DFT results

crystal & space group & system & method & result \\
\hline
orthorhombic Mn2Tc & Cmcm, #63 & - & r2SCAN meta-GGA & net spin moment 1.03 Bohr magnetons per atom \\
Cs2CuAs & Cmcm & - & HSE06 hybrid DFT & ΔEf -0.38 eV atom⁻¹ \\
TiLuO3 perovskite & - & transition: Curie & r2SCAN fit to orders & Curie–Weiss temperature ΘCW from exchange parameters fitted to magnetic orderings 202 K; spin-wave bandwidth (total-energy mapping method) 202 meV; Dsw (energy-mapping method) 247 meV Å² \\
YMo3O6 & R3 & element: Mo & PBEsol+U+V & average linear-response Hubbard U 4.53 eV; mean linear-response V (metal–ligand) 0.95 eV; d character of the VBM (PBEsol+U+V) 61 % \\